{"formula": "NaCr3Se5", "sg": "Cm, monoclinic", "xc": "GGA-PBE", "formation energy [eV per atom]": -0.58}
{"formula": "La4O4Se3", "sg": "Amm2, orthorhombic", "expt.": "density = 6.18 g/cm³ (X-ray density)", "xc": "r²SCAN", "density [g/cm³]": 6.10, "energy above competing phases [meV/atom]": -37, "cohesive energy [eV/atom]": 6.28}
{"formula": "AgMn4O8", "sg": "I4/m", "xc": "r²SCAN", "net magnetic moment [μB per atom]": 0.00}
{"formula": "SrAg", "sg": "Pm-3m", "xc": "r²SCAN", "formation energy [eV per atom]": -0.23}
{"formula": "KCuMnS2", "sg": "Imma, orthorhombic", "xc": "GGA-PBE", "theoretical band gap [eV]": 0.55}
{"formula": "FeF2", "sg": "I-42d", "case": "start: HSE06", "xc": "spin-polarised G₀W₀@HSE06", "margin from the conduction edge up to the lowest empty d level by G0W0 from HSE06 [eV]": 1.74}
{"formula": "triclinic NiV2O6", "xc": "r2SCAN+U", "density [g/cm³]": 4.36, "energy above competing phases [meV/atom]": -1}
{"formula": "K4(SO4)Te", "sg": "P3m1, trigonal", "xc": "HSE", "theoretical least direct gap [eV]": 3.95}
{"formula": "Ag3FeSc3RhO9", "sg": "P3m1", "xc": "r2SCAN+U", "largest atomic moment [μB]": 3.74, "magnetisation [T]": 0.00, "lead of parallel spins over the best other order [meV per magnetic atom]": -271}
{"formula": "SrMgAg", "sg": "Pnma, orthorhombic", "xc": "GGA-PBE", "bulk modulus [GPa]": 32}
{"formula": "Ti3Cu4Si4", "sg": "Immm, orthorhombic", "xc": "r²SCAN", "net magnetic moment [μB per atom]": 0.12}
{"formula": "MnFe2SnS6", "sg": "P-3m1, trigonal", "xc": "r²SCAN", "lead of parallel spins over the best other order [meV per magnetic atom]": -352}
{"formula": "HgPdS2", "sg": "C2/m, monoclinic", "xc": "a fit to the RPA's screening (on r2SCAN's bands)", "inverse range of the screening [Å⁻¹]": 1.31}
{"formula": "LiAl(CO3)2", "sg": "R-3, rhombohedral", "case": "compare: mixture", "xc": "RPBE", "volume in RPBE [Å³ per atom]": 9.54, "formation energy in RPBE [eV per atom]": -1.776}
{"formula": "NiFeOF3", "sg": "Pmn21, orthorhombic", "xc": "r2SCAN+U", "density [g/cm³]": 4.69, "energy above competing phases [meV/atom]": 2}
{"formula": "CoBeB", "sg": "I4mm, tetragonal", "xc": "r²SCAN", "theoretical band gap [eV]": 0.00}
{"formula": "YCu2", "sg": "P6/mmm, hexagonal", "xc": "GGA-PBE", "shear modulus [GPa]": 22, "Young's modulus [GPa]": 62}
{"formula": "TlSbO2", "sg": "C2/c, monoclinic", "xc": "vdW-DF-cx", "volume [Å³ per atom]": 20.0}
{"formula": "half-Heusler TiPtGe", "sg": "F-43m", "xc": "r²SCAN", "net magnetic moment [μB per atom]": 0.00}
{"formula": "VReIr", "sg": "Pnma, orthorhombic", "xc": "r²SCAN", "formation energy [eV per atom]": -0.32}
{"formula": "Ti2NbMo", "sg": "Fm-3m, cubic", "xc": "GGA-PBE", "density [g/cm³]": 7.11, "energy above competing phases [meV/atom]": 86, "cohesive energy [eV/atom]": 5.93, "states at Fermi level [per eV per atom]": 2.03}
{"formula": "K8Ge3V13O40", "sg": "P1, triclinic", "xc": "r2SCAN+U", "remark": "the magnetic order is undecided", "largest atomic moment [μB]": 0.79, "magnetisation [T]": 0.04, "lead of parallel spins over the best other order [meV per magnetic atom]": -1}
{"formula": "MgOsSi", "sg": "P4/nmm, tetragonal", "xc": "GGA-PBE", "net magnetic moment [μB per atom]": 0.00}
{"formula": "CuNbO3", "sg": "C2/m, monoclinic", "case": "gap: HSE06, wavelength: 589, thickness: 500", "xc": "r2SCAN with independent particles and HSE06's gap, where absorption reaches 1 per μm", "remark": "by direct transitions alone, 0.04 eV above the indirect gap", "photon energy at which absorption reaches 1 per μm [eV]": 2.25}